When Cu₂SrAsF₈ (P-1, #2) is calculated with DFT (r2SCAN), the average volume per atom is 14 Å3/atom. When MnAg₂MgO₄ (P2/m, #10) (-0.75% isotropic strain within the (001) plane) is calculated with MACE-MPA-0 (machine-learned potential), the average volume per atom is 12 Å3/atom. We ran DFT (r2SCAN) on Sn₃Au₃AgIn₂ (P3m1, #156) (sheared by +6.75% between the [11-20] and [0001] axes) and found that its mean distance to the closest neighbouring atom is 2.807 Å, its shortest In–X distance (X in the first shell) is 2.766 Å and its maximum distance from In to its first-shell neighbors is 2.925 Å. When CrV2Te4 (C2/m) is calculated with DFT (r2SCAN), the D(E) averaged from about 0.2 eV below to about 0.2 eV above E_F is 0.447 states/eV per atom, the spin polarisation near the Fermi level is 23.13 % and the largest atomic spin magnetic moment is 3.141 Bohr magnetons.